Relaxed structures from a DFT study of interstitial H in amorphous In-Mg oxide (In:Mg = 5:1)

They can include metastable forms and reference structures, such as a clean host or a free molecule. Learned potentials proposed many of the starting structures, and made any amorphous part.

A periodic cell (HIn50Mg10O85, charge +1), relaxed in HSE06:
146
Lattice="12.3507 0 0 0 12.3507 0 0 0 12.3507" pbc="T T T"
In 5.002 0.391 0.001
O 5.549 9.292 0.053
O 0.801 11.911 0.139
In 11.716 1.151 0.365
In 2.239 6.42 0.376
In 11.781 4.318 0.529
O 3.268 4.422 0.507
O 9.579 0.348 0.725
In 6.881 7.844 0.727
O 2.02 8.586 0.658
O 8.711 6.912 0.829
O 3.706 11.126 0.781
O 5.366 6.424 0.914
O 5.433 2.174 1.015
In 8.611 2.217 1.008
In 5.656 4.245 1.146
O 7.888 4.263 1.079
In 8.473 11.025 1.318
O 6.478 11.955 1.33
O 10.652 2.783 1.361
In 10.554 7.986 1.534
O 10.781 10.164 1.481
In 2.085 12.223 1.835
O 10.952 5.858 1.931
In 5.287 10.327 2.12
O 7.309 9.345 2.185
O 12.3 0.731 2.409
O 0.615 4.015 2.421
In 2.705 3.738 2.544
In 9.002 5.395 2.499
O 2.43 6.392 2.457
O 2.852 1.599 2.644
O 0.104 8.009 2.633
In 2.146 8.643 2.744
O 7.78 1.938 2.84
Mg 4.479 6.576 2.768
In 5.857 1.219 2.859
O 4.63 4.63 2.895
Mg 0.451 6.007 2.872
O 4.373 8.605 3.031
O 1.825 10.671 3.158
In 11.623 2.592 3.343
In 11 11.672 3.254
O 8.988 11.265 3.364
O 9.758 8.071 3.587
O 4.915 11.85 3.62
O 7.515 5.849 3.789
O 9.86 3.915 3.88
In 8.32 9.489 4.118
O 5.098 2.359 4.409
In 11.632 8.298 4.492
O 10.548 1.193 4.569
In 8.597 2.091 4.686
O 2.688 3.629 4.688
H 7.336 4.451 4.731
In 3.199 1.552 4.782
Mg 4.615 4.32 4.818
O 0.142 6.202 4.789
O 11.709 10.426 4.806
O 2.195 8.45 4.935
O 5.102 6.542 5.149
O 6.493 9.742 5.112
In 10.92 5.028 5.248
In 4.495 8.604 5.195
In 1.739 10.585 5.255
O 12.143 3.348 5.439
O 1.7 0.34 5.479
O 7.291 3.793 5.475
In 7.263 6.774 5.535
O 7.122 0.84 5.627
In 5.49 11.751 5.624
O 3.794 10.422 6.054
Mg 1.502 3.97 6.156
O 8.585 8.246 6.226
Mg 5.848 2.37 6.276
Mg 1.416 7.157 6.271
O 11.946 8.088 6.523
O 4.349 0.995 6.618
In 11.114 2.057 6.658
O 8.925 11.018 6.735
O 9.097 2.441 6.793
O 4.855 4.099 6.77
O 9.75 5.621 6.763
In 11 10.787 6.764
O 2.108 5.519 7.171
Mg 5.05 6.14 7.241
In 7.266 9.662 7.179
O 0.889 10.627 7.243
O 5.355 8.352 7.251
In 8.203 4.298 7.38
O 11.603 0.297 7.467
In 8.052 0.468 7.509
O 7.06 6.096 7.523
In 10.245 7.537 7.526
In 1.582 0.383 7.557
O 1.783 2.577 7.631
O 6.172 11.396 7.691
O 2.375 8.223 7.985
In 3.866 9.709 8.066
O 6.568 1.933 8.205
In 3.507 3.747 8.265
O 11.198 3.188 8.534
O 10.826 9.468 8.455
In 4.894 0.562 8.661
In 0.606 9.132 8.711
O 3.119 11.773 8.788
O 4.33 5.712 9.014
In 2.251 6.381 9.14
Mg 7.582 7.217 9.107
O 9.215 0.659 9.175
O 0.248 7.088 9.249
O 7.65 9.214 9.217
Mg 11.211 0.197 9.424
O 0.803 0.765 9.531
O 8.1 4.135 9.468
O 9.547 7.212 9.477
In 0.539 2.856 9.599
O 4.362 2.482 9.78
In 9.648 2.786 9.918
O 2.104 4.25 9.872
O 4.502 9.651 10.005
In 6.489 2.74 10.142
In 9.596 9.43 10.229
O 5.838 12.323 10.511
O 1.377 9.955 10.577
In 6.389 10.27 10.619
In 11.252 6.556 10.69
O 10.821 11.088 10.704
In 2.045 11.969 10.678
O 10.874 1.488 10.901
In 5.045 6.123 10.935
O 6.981 6.918 10.925
O 3.228 7.107 11.038
Mg 9.167 0.114 11.112
O 8.078 2.041 11.333
O 10.233 4.757 11.27
O 6.061 4.368 11.396
In 2.853 3.008 11.46
In 8.206 5.288 11.57
O 8.258 10.557 11.554
O 10.901 8.37 11.725
In 3.445 9.258 11.728
O 3.079 1.009 11.809
O 0.682 2.823 11.824
O 0.399 5.912 12.031
In 12.097 10.125 12.105

A periodic cell (HIn50Mg10O85, charge +1), relaxed in r2SCAN:
146
Lattice="12.3507 0 0 0 12.3507 0 0 0 12.3507" pbc="T T T"
In 5.016 0.382 0.015
O 0.833 11.908 0.148
In 11.728 1.125 0.394
In 2.261 6.418 0.406
In 11.779 4.323 0.515
O 3.362 4.41 0.516
In 6.916 7.853 0.606
O 8.771 6.938 0.688
O 2.069 8.564 0.704
O 9.6 0.324 0.782
O 3.729 11.13 0.792
O 5.446 6.388 0.939
In 8.644 2.248 1.024
O 5.525 2.126 1.075
In 5.636 4.211 1.142
O 7.886 4.299 1.111
In 8.54 10.934 1.329
O 6.525 11.888 1.317
O 10.668 2.773 1.373
O 10.745 10.13 1.44
In 10.632 7.968 1.454
O 10.947 5.854 1.869
In 2.102 12.23 1.87
O 7.293 9.292 2.119
In 5.283 10.278 2.107
O 0.563 4.003 2.433
O 12.293 0.695 2.456
In 8.925 5.597 2.484
O 2.335 6.212 2.473
O 2.805 1.692 2.632
In 2.67 3.903 2.56
O 0.157 8.011 2.611
In 6.063 1.048 2.844
In 2.248 8.526 2.789
O 7.879 1.932 2.871
Mg 0.382 5.994 2.868
O 4.746 4.61 3.038
Mg 5.251 6.598 2.986
O 4.466 8.531 3.053
O 1.955 10.614 3.145
In 11.609 2.599 3.343
In 10.87 11.752 3.319
O 7.298 6.542 3.447
O 8.948 11.05 3.421
O 9.809 7.885 3.518
O 4.86 11.888 3.599
H 5.127 3.247 3.685
O 9.745 4.11 3.858
In 8.222 9.176 4.06
O 5.193 2.433 4.266
In 11.643 8.333 4.444
O 10.45 1.286 4.557
In 3.179 1.569 4.72
In 8.52 2.425 4.732
O 2.662 3.658 4.712
O 0.162 6.212 4.802
O 11.732 10.462 4.778
Mg 4.29 4.727 5.017
O 2.227 8.433 4.962
O 6.437 9.808 5.074
O 5.092 6.552 5.202
In 4.52 8.642 5.227
In 1.729 10.605 5.221
In 10.889 5.103 5.262
O 1.648 0.378 5.439
O 12.08 3.387 5.421
In 7.356 6.279 5.497
O 7.086 0.967 5.57
O 7.286 4.076 5.584
In 5.507 11.784 5.601
O 3.773 10.491 6.043
O 8.48 8.139 6.103
Mg 5.857 2.545 6.24
Mg 1.429 3.979 6.172
Mg 1.388 7.177 6.289
O 4.367 1.114 6.487
O 11.89 8.127 6.492
In 11.082 2.067 6.65
O 9.634 5.635 6.745
In 10.978 10.769 6.737
O 9.073 2.457 6.832
O 4.81 4.175 6.787
O 8.899 11.004 6.756
In 7.234 9.626 7.113
O 2.116 5.524 7.151
O 0.885 10.63 7.234
Mg 5.078 6.284 7.334
O 5.295 8.41 7.297
O 11.572 0.293 7.45
In 1.523 0.406 7.528
In 8.046 0.494 7.46
In 8.117 4.258 7.52
In 10.153 7.568 7.473
O 1.73 2.596 7.629
O 7.034 6.126 7.618
O 6.172 11.449 7.666
O 2.352 8.234 7.987
In 3.798 9.777 8.057
O 6.562 2.011 8.176
In 3.469 3.781 8.27
O 10.793 9.47 8.444
O 11.185 3.207 8.528
In 4.88 0.625 8.583
In 0.57 9.135 8.711
O 3.108 11.85 8.727
O 4.302 5.728 9.037
Mg 7.564 7.253 9.129
O 9.191 0.667 9.178
In 2.233 6.398 9.162
O 0.221 7.069 9.181
O 7.629 9.24 9.182
Mg 11.19 0.188 9.415
O 0.782 0.753 9.532
O 9.525 7.212 9.467
In 0.518 2.853 9.623
O 8.077 4.116 9.581
O 4.318 2.477 9.757
In 9.658 2.777 9.943
O 2.082 4.27 9.889
O 4.45 9.815 10.001
In 6.47 2.63 10.2
In 9.59 9.427 10.224
O 5.876 0.098 10.483
In 11.248 6.522 10.645
O 1.402 9.95 10.572
In 6.383 10.341 10.565
O 10.823 11.093 10.704
In 2.071 11.978 10.664
O 10.888 1.471 10.917
O 6.949 6.895 10.911
In 5.023 6.073 10.967
O 3.232 7.127 11.049
Mg 9.166 0.11 11.141
O 10.255 4.708 11.249
O 8.103 1.997 11.373
O 6.033 4.303 11.399
In 2.854 3.007 11.465
O 8.252 10.557 11.537
In 8.204 5.26 11.555
O 10.965 8.365 11.658
In 3.443 9.264 11.721
O 3.092 1.008 11.835
O 0.7 2.809 11.847
O 0.435 5.897 11.974
In 12.117 10.133 12.099
O 5.548 9.3 12.345

A periodic cell (HIn50Mg10O85, charge +1), relaxed in HSE06:
146
Lattice="12.3507 0 0 0 12.3507 0 0 0 12.3507" pbc="T T T"
In 5.009 0.378 0.012
O 0.813 11.919 0.165
In 11.71 1.137 0.403
In 2.271 6.397 0.408
In 11.772 4.332 0.511
O 3.348 4.378 0.53
In 6.908 7.843 0.619
O 8.756 6.937 0.694
O 2.17 8.516 0.734
O 9.578 0.333 0.762
O 3.732 11.136 0.802
O 5.458 6.374 0.946
In 8.636 2.245 1.018
O 5.511 2.118 1.078
In 5.618 4.202 1.135
O 7.879 4.293 1.104
In 8.544 10.935 1.311
O 6.521 11.886 1.306
O 10.656 2.787 1.362
In 10.623 7.973 1.447
O 10.707 10.113 1.396
O 10.93 5.868 1.865
In 2.088 12.209 1.886
O 7.291 9.298 2.112
In 5.288 10.28 2.104
O 0.546 4.001 2.434
O 12.242 0.702 2.464
In 8.918 5.586 2.472
O 2.319 6.188 2.47
In 2.652 3.898 2.573
O 0.158 8.029 2.606
O 2.771 1.67 2.657
In 6.072 1.044 2.832
In 2.257 8.516 2.804
O 7.88 1.937 2.87
Mg 0.369 6.006 2.853
O 4.737 4.599 3.035
Mg 5.262 6.585 2.988
O 4.481 8.533 3.068
O 1.959 10.605 3.163
In 11.586 2.618 3.338
O 8.95 11.057 3.398
In 10.841 11.8 3.384
O 7.311 6.52 3.452
O 9.809 7.93 3.508
O 4.914 11.873 3.603
H 5.116 3.23 3.683
O 9.747 4.122 3.862
In 8.222 9.196 4.047
O 5.194 2.42 4.258
In 11.635 8.354 4.428
O 10.437 1.318 4.563
In 3.184 1.572 4.733
In 8.505 2.442 4.734
O 2.663 3.648 4.716
O 0.143 6.228 4.78
O 11.711 10.477 4.791
Mg 4.29 4.721 5.015
O 2.24 8.435 4.966
O 6.46 9.807 5.086
O 5.101 6.547 5.202
In 4.54 8.642 5.228
In 1.749 10.597 5.238
In 10.902 5.104 5.257
O 12.078 3.389 5.436
O 1.687 0.357 5.465
In 7.342 6.286 5.494
O 7.099 0.975 5.581
O 7.297 4.089 5.599
In 5.518 11.787 5.606
O 8.478 8.134 6.104
O 3.791 10.477 6.052
Mg 1.436 3.967 6.182
Mg 5.861 2.54 6.251
Mg 1.372 7.178 6.274
O 4.382 1.104 6.484
O 11.877 8.124 6.467
In 11.073 2.078 6.659
O 9.075 2.474 6.826
O 4.796 4.165 6.784
O 9.677 5.634 6.755
In 10.992 10.772 6.758
O 8.915 11.011 6.786
O 2.092 5.532 7.146
In 7.248 9.631 7.112
O 0.883 10.625 7.24
Mg 5.09 6.276 7.329
O 5.3 8.406 7.286
O 11.579 0.305 7.441
In 1.527 0.397 7.539
In 8.044 0.5 7.461
In 8.16 4.285 7.512
In 10.152 7.577 7.455
O 1.749 2.588 7.636
O 7.047 6.126 7.612
O 6.183 11.448 7.655
O 2.353 8.244 8.001
In 3.811 9.762 8.058
O 6.553 1.987 8.189
In 3.481 3.768 8.279
O 10.815 9.461 8.44
O 11.191 3.184 8.548
In 4.886 0.611 8.592
In 0.581 9.137 8.728
O 3.11 11.845 8.737
O 4.302 5.724 9.022
In 2.242 6.393 9.143
Mg 7.58 7.25 9.125
O 9.189 0.7 9.168
O 0.247 7.077 9.208
O 7.624 9.235 9.177
Mg 11.181 0.219 9.407
O 9.54 7.226 9.445
O 0.78 0.755 9.532
In 0.532 2.851 9.616
O 8.089 4.115 9.568
O 4.334 2.477 9.758
O 2.093 4.255 9.886
In 9.657 2.778 9.951
O 4.45 9.784 10.001
In 6.475 2.657 10.181
In 9.583 9.427 10.2
O 5.851 0.055 10.49
In 11.258 6.54 10.647
O 1.372 9.965 10.597
In 6.381 10.326 10.57
O 10.793 11.105 10.664
In 2.054 11.977 10.669
O 10.874 1.473 10.93
In 5.036 6.07 10.941
O 6.956 6.882 10.904
O 3.243 7.091 11.047
Mg 9.156 0.117 11.126
O 10.25 4.741 11.248
O 8.086 2.016 11.368
O 6.026 4.308 11.397
In 2.842 2.998 11.468
O 8.252 10.552 11.52
In 8.204 5.261 11.564
O 10.954 8.375 11.641
In 3.466 9.242 11.724
O 3.094 1.003 11.804
O 0.687 2.818 11.834
O 0.43 5.906 11.997
In 12.05 10.181 12.073
O 5.558 9.289 12.341

A periodic cell (HIn50Mg10O85, charge +1), relaxed in r2SCAN:
146
Lattice="12.3507 0 0 0 12.3507 0 0 0 12.3507" pbc="T T T"
In 4.988 0.359 0.018
O 0.805 11.912 0.142
In 2.227 6.442 0.329
In 11.709 1.129 0.418
In 11.764 4.319 0.541
O 3.263 4.442 0.501
In 6.832 7.853 0.629
O 1.973 8.619 0.619
O 5.293 6.447 0.846
O 8.7 6.951 0.79
O 3.69 11.121 0.779
O 9.593 0.32 0.861
O 5.469 2.158 0.985
In 8.624 2.243 1.106
In 5.638 4.239 1.137
O 7.864 4.33 1.184
O 6.49 11.945 1.348
O 10.657 2.78 1.422
In 8.484 10.951 1.374
In 10.612 7.974 1.473
O 10.763 10.134 1.458
In 2.074 12.246 1.835
O 10.95 5.857 1.883
O 7.239 9.29 2.119
In 5.271 10.33 2.111
O 0.598 4.024 2.444
O 2.406 6.383 2.415
O 12.289 0.702 2.468
In 2.695 3.778 2.541
O 2.865 1.634 2.607
In 8.917 5.639 2.565
O 0.133 8.025 2.614
Mg 4.403 6.589 2.672
In 2.151 8.668 2.718
Mg 0.44 6.022 2.849
In 5.872 1.206 2.852
O 7.786 1.929 2.913
O 4.653 4.652 2.879
O 4.364 8.602 2.988
O 1.873 10.688 3.152
In 10.854 11.716 3.297
In 11.627 2.59 3.367
O 8.954 10.944 3.448
O 9.845 7.842 3.547
O 4.857 11.875 3.621
O 7.413 6.658 3.773
O 9.738 4.149 3.922
In 8.175 9.037 4.038
O 5.114 2.373 4.393
H 5.869 6.511 4.476
In 11.656 8.338 4.473
O 10.428 1.295 4.557
In 3.205 1.539 4.742
O 2.714 3.639 4.681
In 8.497 2.402 4.755
Mg 4.663 4.309 4.795
O 0.239 6.222 4.783
O 11.733 10.464 4.791
O 4.979 6.47 4.937
O 2.234 8.472 4.92
O 6.46 9.766 5.089
In 4.514 8.665 5.152
In 1.727 10.623 5.24
In 10.999 5.089 5.269
O 12.137 3.354 5.431
O 1.656 0.392 5.451
O 7.271 4.051 5.57
In 5.536 11.766 5.609
O 7.103 0.915 5.657
In 7.929 6.187 5.705
O 3.789 10.49 6.037
Mg 1.516 3.979 6.137
O 8.646 8.183 6.232
Mg 5.794 2.373 6.259
Mg 1.452 7.181 6.251
O 11.988 8.132 6.504
O 4.339 1.024 6.621
In 11.064 2.09 6.673
In 10.985 10.785 6.748
O 4.873 4.13 6.769
O 9.734 5.641 6.75
O 8.918 11.013 6.821
O 9.054 2.446 6.863
In 7.287 9.609 7.116
O 2.123 5.527 7.153
Mg 5.115 6.199 7.226
O 5.273 8.305 7.171
O 0.889 10.661 7.236
O 11.561 0.313 7.467
In 1.545 0.42 7.542
In 8.07 0.474 7.511
O 1.771 2.609 7.634
In 7.747 3.991 7.626
O 7.06 6.052 7.636
In 10.321 7.545 7.568
O 6.176 11.401 7.71
O 2.364 8.238 7.966
In 3.85 9.736 8.023
O 6.6 2.094 8.218
In 3.514 3.777 8.264
O 10.839 9.486 8.47
In 4.861 0.579 8.639
O 11.188 3.208 8.557
In 0.609 9.155 8.701
O 3.086 11.806 8.772
O 4.333 5.732 8.984
In 2.236 6.398 9.118
Mg 7.613 7.206 9.135
O 9.172 0.682 9.236
O 0.197 7.074 9.166
O 7.641 9.205 9.19
Mg 11.179 0.204 9.438
O 0.769 0.786 9.531
O 9.554 7.213 9.503
In 0.548 2.887 9.603
O 8.056 4.105 9.663
O 4.332 2.464 9.777
O 2.114 4.286 9.886
In 9.667 2.806 9.986
O 4.503 9.748 9.955
In 9.6 9.442 10.238
In 6.452 2.578 10.323
O 5.888 0.107 10.494
O 1.407 9.957 10.559
In 6.405 10.329 10.556
In 11.247 6.523 10.663
O 10.835 11.094 10.733
In 2.029 11.993 10.667
In 5.02 6.097 10.917
O 6.964 6.901 10.928
O 10.853 1.46 10.96
O 3.211 7.151 10.988
Mg 9.177 0.119 11.197
O 10.237 4.715 11.289
O 6.016 4.329 11.417
O 8.111 1.996 11.453
In 2.846 3.009 11.469
In 8.195 5.265 11.611
O 8.251 10.573 11.559
O 10.944 8.356 11.686
In 3.429 9.283 11.676
O 3.07 1.007 11.835
O 0.678 2.819 11.843
O 0.406 5.889 11.979
In 12.139 10.1 12.117
O 5.524 9.343 12.334

A periodic cell (HIn50Mg10O85, charge +1), relaxed in HSE06:
146
Lattice="12.3507 0 0 0 12.3507 0 0 0 12.3507" pbc="T T T"
In 4.983 0.366 0.021
O 0.785 11.928 0.153
In 2.243 6.425 0.331
In 11.692 1.147 0.424
In 11.757 4.335 0.539
O 3.24 4.413 0.511
In 6.82 7.841 0.642
O 2.093 8.566 0.65
O 9.571 0.332 0.837
O 8.683 6.951 0.798
O 3.695 11.136 0.786
O 5.298 6.431 0.851
O 5.451 2.146 1.016
In 8.617 2.244 1.099
In 5.623 4.226 1.136
O 7.854 4.329 1.178
O 6.485 11.94 1.339
O 10.646 2.797 1.409
O 10.725 10.132 1.424
In 8.485 10.956 1.355
In 10.606 7.987 1.471
In 2.055 12.222 1.848
O 10.934 5.878 1.881
O 7.234 9.296 2.11
In 5.269 10.333 2.105
O 0.579 4.027 2.446
O 2.399 6.368 2.419
O 12.238 0.706 2.472
In 2.673 3.763 2.547
O 2.809 1.616 2.624
In 8.915 5.63 2.557
O 0.137 8.049 2.607
Mg 4.389 6.576 2.673
In 2.164 8.658 2.732
Mg 0.432 6.039 2.835
In 5.897 1.191 2.861
O 7.794 1.94 2.912
O 4.63 4.635 2.869
O 4.379 8.603 3.003
O 1.886 10.677 3.17
In 11.603 2.608 3.359
O 8.948 10.959 3.423
In 10.825 11.756 3.352
O 9.85 7.903 3.54
O 4.904 11.863 3.63
O 7.46 6.638 3.79
O 9.753 4.154 3.916
In 8.174 9.056 4.02
O 5.109 2.357 4.387
H 5.887 6.491 4.464
In 11.656 8.361 4.461
O 10.42 1.319 4.558
In 3.209 1.534 4.744
O 2.705 3.617 4.681
In 8.492 2.417 4.757
Mg 4.648 4.294 4.785
O 0.222 6.243 4.76
O 11.717 10.481 4.803
O 4.999 6.461 4.912
O 2.249 8.474 4.928
O 6.488 9.76 5.111
In 4.539 8.655 5.153
In 11.013 5.093 5.257
In 1.753 10.609 5.257
O 12.132 3.357 5.443
O 1.703 0.364 5.478
O 7.285 4.052 5.583
In 5.546 11.764 5.621
O 7.114 0.919 5.657
In 7.944 6.19 5.721
O 3.814 10.47 6.05
Mg 1.521 3.963 6.146
Mg 1.437 7.183 6.241
Mg 5.794 2.369 6.254
O 8.646 8.183 6.258
O 11.979 8.132 6.486
O 4.363 1.011 6.626
In 11.062 2.101 6.681
O 9.758 5.661 6.725
O 4.853 4.123 6.756
In 11.009 10.787 6.769
O 9.062 2.454 6.854
O 8.947 11.03 6.85
O 2.089 5.529 7.149
In 7.322 9.628 7.119
Mg 5.127 6.181 7.222
O 5.263 8.279 7.159
O 0.89 10.652 7.243
O 11.574 0.326 7.458
In 8.075 0.487 7.505
In 1.548 0.407 7.555
O 1.787 2.596 7.64
In 7.748 3.977 7.628
O 7.071 6.033 7.638
In 10.324 7.556 7.554
O 6.203 11.412 7.705
O 2.36 8.241 7.985
In 3.862 9.704 8.021
O 6.609 2.108 8.215
In 3.525 3.759 8.268
O 10.861 9.479 8.471
In 4.862 0.565 8.644
O 11.193 3.188 8.575
In 0.619 9.154 8.724
O 3.084 11.804 8.781
O 4.332 5.713 8.971
In 2.242 6.386 9.102
Mg 7.628 7.197 9.13
O 9.166 0.725 9.225
O 0.222 7.08 9.196
O 7.631 9.2 9.188
Mg 11.166 0.241 9.428
O 0.766 0.785 9.535
O 9.57 7.229 9.486
In 0.557 2.88 9.595
O 8.065 4.106 9.662
O 4.35 2.456 9.766
O 2.123 4.263 9.879
In 9.667 2.815 9.995
O 4.499 9.742 9.953
In 9.586 9.443 10.214
In 6.455 2.595 10.306
O 5.868 0.082 10.499
O 1.372 9.97 10.592
In 6.401 10.324 10.561
In 11.256 6.548 10.672
O 10.792 11.114 10.689
In 2.018 11.989 10.671
In 5.03 6.082 10.896
O 6.966 6.88 10.921
O 10.839 1.468 10.97
O 3.224 7.112 10.979
Mg 9.162 0.133 11.18
O 10.234 4.75 11.291
O 5.999 4.319 11.42
O 8.09 2.011 11.452
In 2.827 3 11.471
O 8.246 10.574 11.541
In 8.194 5.268 11.622
O 10.928 8.375 11.676
In 3.454 9.26 11.673
O 3.075 1.006 11.801
O 0.661 2.831 11.832
O 0.401 5.908 12.007
In 12.055 10.166 12.088
O 5.533 9.331 12.324

A periodic cell (HIn50Mg10O85, charge -1), relaxed in r2SCAN:
146
Lattice="12.3507 0 0 0 12.3507 0 0 0 12.3507" pbc="T T T"
In 5.014 0.378 0.014
O 0.817 11.872 0.115
In 11.692 1.065 0.393
In 2.262 6.435 0.376
In 11.824 4.248 0.493
O 3.29 4.425 0.508
O 1.935 8.636 0.597
In 6.835 7.839 0.672
O 3.704 11.117 0.75
O 9.579 0.312 0.778
O 8.7 6.915 0.779
O 5.305 6.45 0.904
O 5.471 2.193 0.975
In 8.607 2.199 1.017
O 7.894 4.253 1.001
In 5.636 4.285 1.131
O 10.65 2.748 1.36
In 8.487 10.963 1.351
O 6.481 11.97 1.368
In 10.549 7.969 1.549
O 10.783 10.139 1.462
O 10.974 5.795 1.812
In 2.09 12.253 1.796
O 7.254 9.339 2.083
In 5.248 10.345 2.12
O 12.284 0.682 2.436
O 0.618 3.979 2.404
In 9.06 5.35 2.428
O 2.421 6.371 2.446
O 0.09 7.947 2.537
O 2.864 1.645 2.571
In 2.718 3.794 2.552
In 2.11 8.665 2.709
Mg 0.429 5.972 2.822
In 5.87 1.254 2.86
O 7.793 1.973 2.861
O 4.678 4.664 2.918
Mg 4.453 6.617 2.951
O 4.293 8.667 3.03
O 1.826 10.707 3.099
In 10.905 11.656 3.311
In 11.624 2.552 3.353
O 8.959 11.008 3.41
H 7.823 5.632 3.603
O 9.855 7.869 3.632
O 4.805 11.938 3.609
O 9.932 3.911 3.873
In 8.191 9.131 4.058
O 6.74 7.523 4.235
O 5.089 2.418 4.388
In 11.8 8.275 4.518
O 10.465 1.189 4.574
In 3.22 1.517 4.707
In 8.526 2.353 4.724
O 2.658 3.595 4.682
O 0.218 6.1 4.754
O 1.69 8.501 4.813
O 11.704 10.417 4.819
Mg 4.528 4.41 4.862
In 5.005 8.511 5.131
O 4.363 6.469 5.199
O 6.593 10.049 5.163
In 1.778 10.576 5.207
In 10.963 5.021 5.298
O 1.706 0.334 5.444
O 12.139 3.293 5.454
O 7.29 4.044 5.532
O 7.102 0.95 5.622
In 7.721 6.295 5.551
In 5.497 11.791 5.613
O 3.843 10.272 5.933
Mg 5.823 2.429 6.239
Mg 1.485 3.901 6.161
Mg 1.573 7.06 6.186
O 8.661 8.198 6.319
O 4.347 1.01 6.607
In 11.08 2.003 6.647
O 12.003 7.929 6.596
O 9.578 5.595 6.656
O 9.087 2.441 6.838
O 4.842 4.087 6.786
In 11.003 10.758 6.759
O 8.968 11.084 6.833
O 2.025 5.411 7.233
Mg 5.022 6.184 7.166
In 7.369 9.693 7.153
O 0.924 10.609 7.218
O 5.503 8.353 7.274
O 11.625 0.268 7.482
In 1.579 0.359 7.538
In 8.053 0.515 7.497
In 7.928 4.122 7.528
O 1.779 2.533 7.649
O 7.005 6.048 7.575
In 10.254 7.495 7.55
O 6.204 11.449 7.734
O 2.426 8.147 7.907
In 3.913 9.656 7.962
O 6.61 2.08 8.201
In 3.49 3.755 8.267
O 11.206 3.18 8.528
O 10.851 9.451 8.468
In 4.89 0.577 8.639
In 0.633 9.065 8.613
O 3.133 11.761 8.747
O 4.308 5.735 8.974
Mg 7.541 7.26 9.041
In 2.225 6.352 9.146
O 9.221 0.659 9.193
O 7.698 9.242 9.22
O 0.255 7.076 9.282
Mg 11.216 0.149 9.44
O 0.8 0.728 9.537
O 9.526 7.151 9.502
In 0.553 2.824 9.597
O 8.092 4.115 9.603
O 4.344 2.449 9.778
In 9.671 2.767 9.938
O 2.116 4.231 9.903
O 4.512 9.664 9.926
In 6.464 2.657 10.246
In 9.622 9.418 10.251
O 5.868 0.042 10.501
O 1.425 9.912 10.514
In 6.396 10.296 10.564
In 11.258 6.516 10.707
In 2.068 11.936 10.651
O 10.857 11.062 10.753
O 10.882 1.45 10.922
In 5.03 6.13 10.894
O 6.959 6.938 10.883
O 3.215 7.132 11.019
Mg 9.166 0.085 11.138
O 10.269 4.692 11.256
O 8.087 1.949 11.358
O 6 4.361 11.38
In 2.868 2.986 11.481
In 8.225 5.314 11.509
O 8.251 10.575 11.556
O 10.914 8.331 11.723
In 3.427 9.265 11.661
O 3.081 0.98 11.822
O 0.708 2.753 11.829
O 0.462 5.845 11.977
In 12.19 10.024 12.128
O 5.514 9.315 12.334
